First-principles data

BaSrMgHgN in Pmmm / BEEF-vdW / ΔH_f -0.42 eV/atom
Mo2VSnS8 in Imm2 / r²SCAN+D3(BJ) / net spin moment 0.10 μB per atom
Ba3FeN3 in P63/m / HSE12s / maximum site-projected spin moment 2.155 Bohr magnetons
TaMo3Se8 in Pmm2, P substituting for Se (site 3 of 4), 1 in 16 / r²SCAN+D3(BJ) / lattice constant a 3.346 Å / b 12.72 Å / unit-cell parameter c 5.797 Å / average nearest-neighbor distance at the 3-coordinate dopant site 2.397 Å / relative variation of the volume per atom -1.168 %
Hf₂Mo₃Cr in R-3m / r²SCAN+rVV10 / density of states N(E) averaged over approximately E_F ± 0.4 eV 0.572 states/eV per atom
NaAlSe₂ in I-42d / AM05 (remark: doubtful: it includes the strain energy of another functional's geometry) / ΔH_f -0.98 eV/atom
Ba₂Au₃Si in Pmm2, Oᵢ⁰ defect, 24-atom host supercell / HSE / density of states N(E) averaged over approximately E_F ± 0.4 eV 0.326 states/eV per atom
LaCoGe₂ in Cmcm, (001)-oriented surface, slab thickness = 6.3 Å / GGA-PBEsol / work function Φ 3.91 eV
CoPTe in P21/c, (110) surface, 12.2 Å film / r²SCAN / work function Φ 4.56 eV
GeBiSbTe₄, Sn(Bi) defect in a sheet, on 1 of 4 sublattice sites / LAK (remark: doubtful: the k-mesh, or the interpolation on it, may be too coarse) / work function Φ 4.81 eV
Cd5HgSe6 in P31m / Stillinger-Weber (force field) / bulk modulus B 53 GPa
BaPtAl₆ in P4/mmm, Va(Al)⁰ defect (9-fold site), 32-atom host supercell / HSE / density of states N(E) averaged over approximately E_F ± 0.4 eV 0.286 states/eV per atom
Ga₈N₇P in Cm, Va(Ga)⁰ defect (site 4 of 6), 32-atom simulation cell, with respect to the elemental phases / MACE-MPA-0 (machine-learned potential) / defect formation energy 2.58 eV
ZrCo₄Ge₆ in I-42m, (100)-oriented surface, slab thickness = 9.2 Å / r²SCAN / work function Φ 4.51 eV
Hf₃MnIr₂ in P4/mmm / PBEsol+SOC / density of states N(E) averaged over approximately E_F ± 0.2 eV 0.458 states/eV per atom
TaW2 in P63/mmc / HSE / cell volume per atom 17.3 A^3/atom